{"compound": "In2AlN3 (indium aluminum nitride)", "space_group": "P3m1", "system": "mercury substituting for aluminum, substituted fraction x = 1/4", "method": "HSE06", "calculated widest gap near the Fermi level [eV]": 0.447, "calculated gap between filled and empty levels [eV]": 0.447, "net spin moment of the cell [μB]": 1, "largest spin moment on one atom [μB]": 0.444}
{"compound": "CrCl3", "space_group": "C2/m", "system": "sheet, 2 layers", "method": "HSE03", "largest spin moment on one atom [μB]": 3.004}
{"compound": "NiGe", "space_group": "Pmmn", "method": "PBE", "density of states within about 0.2 eV of the Fermi level [states/eV per atom]": 0.327, "mean Fermi velocity [10⁵ m/s]": 5.829}
{"compound": "fcc Zr", "method": "r2SCAN+rVV10", "density of states within about 0.4 eV of the Fermi level [states/eV per atom]": 1.322, "Drude plasma energy (mean over directions) [eV]": 6.898, "resistivity times mean free path, ρλ (mean over directions) [10⁻¹⁶ Ω m²]": 5.888}
{"compound": "rhombohedral Bi", "space_group": "R-3m", "system": "(11-20) surface, 11.5 Å film", "method": "PBE", "work function [eV]": 4.22, "experiment": "Bi (R-3m): work function 4.23 eV (photoelectric)"}
{"compound": "Ba2ZrSnO6", "space_group": "Fm-3m", "method": "LDA", "shear modulus (Hill average) [GPa]": 101.5, "Young's modulus (Hill average) [GPa]": 254.4, "elastic constant C11 [GPa]": 323.4, "elastic constant C12 [GPa]": 96.48, "elastic constant C44 [GPa]": 94.17, "Poisson's ratio (Hill average)": 0.254}
{"compound": "NbMoS4 (niobium molybdenum sulfide)", "space_group": "C2/m", "system": "2D form, 1-layer", "method": "LDA", "density of states within about 0.2 eV of the Fermi level [states/eV per atom]": 0.510}
{"compound": "ordered Sn0.75Ge0.25SSe", "space_group": "P3m1", "system": "2D form, 1-layer", "method": "PET-OMat-S+D3(BJ) (machine-learned potential)", "energy of formation [eV/atom]": -0.30}